SrMn2As2 (strontium manganese arsenide) in P-3m1, (11-20) slab, 5.9 Å thin film by r²SCAN (remark: not the ground state; doubtful) => workfunction 3.31 eV
ScTaGe4 (scandium tantalum germanide) in F222, (110) slab, 6.7 Å thin film by GGA-PBE => workfunction 4.40 eV
Cr-Fe compound CrFe2 in Fmmm, (001) slab, 5.9 Å thin film by GGA-PBEsol (remark: not the ground state) => workfunction 4.82 eV
alpha′-CoFe, (110) slab, 6.0 Å thin film by r²SCAN => workfunction 4.85 eV
Li5In4, (0001) film, about 9 Å thick ({111} on the underlying cubic axes), with Cd for the outermost Li by DFT-LDA (remark: doubtful) => workfunction 4.35 eV
HfTe2 in P63mc, sheet, 3 layers by PBE+D3(BJ) => workfunction 4.71 eV
SrAu2As2 (strontium gold arsenide) in P4/nmm, (100) slab, 4.5 Å thin film by GGA-PBE => workfunction 3.89 eV
beta-brass (CuZn) in Pm-3m, (110) surface, 12.4 Å film by GGA-PBEsol => workfunction 4.82 eV
In2SbBi, Si substituting for Bi (site 2 of 3) in a sheet, 1 in 6 by GGA-PBEsol (remark: doubtful) => workfunction 4.73 eV
Nb-Mo compound NbMo in Cmmm, (100) slab, 9.7 Å thin film by WC => workfunction 3.80 eV
ordered TiSnS2Te1.5Se0.5, free-standing 2D crystal by GGA-PBE (remark: doubtful) => workfunction 5.43 eV
Pt-Ga compound PtGa in P213, (001) slab, 7.5 Å thin film by GGA-PBE => workfunction 4.63 eV
GaTe, neutral Ga-on-Te antisite in a sheet, 36-atom cell by r²SCAN (remark: doubtful) => workfunction 4.78 eV
ordered PtGe0.5Si0.5 in Pmma, (100) slab, 7.3 Å thin film by r²SCAN => workfunction 5.00 eV
Ta2WMo2 in Fmmm, (010) surface, 6.8 Å film by GGA-PBEsol => workfunction 4.84 eV
NiSnSb2 (nickel tin antimonide) in R3m, (11-20) slab, 8.4 Å thin film by GGA-PBE => workfunction 4.20 eV
AgCoAl in I4mm, (100) surface, 5.8 Å film by GGA-PBE => workfunction 4.16 eV
rutile MoO2 in P42/mnm, (100) surface, 11.7 Å film by GGA-PBEsol => workfunction 4.73 eV [lab value: MoO2 (P21/c): work function = 5.9 eV (photoemission spectroscopy)]
SrB6 (strontium boride) in Pm-3m, (110) slab, 14.8 Å thin film by r²SCAN => workfunction 4.87 eV [lab value: SrB6 (Pm-3m): work function = 2.67 eV (Richardson constant 0.14 A/cm2K2)]
ordered TiGa0.5Al0.5 in Pmmm, (110) slab, 6.9 Å thin film by r²SCAN => workfunction 4.37 eV
WMo in Imma, (010) surface, 6.7 Å film by GGA-PBE => workfunction 4.89 eV
W3GeSi5 in Fmm2, (100) surface, 9.1 Å film by r2SCAN+SOC => workfunction 4.34 eV
CoTi in Pm-3m, (110) surface, 6.2 Å film by GGA-PBEsol (remark: doubtful) => workfunction 4.30 eV
SrCu2Sb2 (strontium copper antimonide) in P4/nmm, (100) slab, 9.0 Å thin film by GGA-PBEsol => workfunction 4.06 eV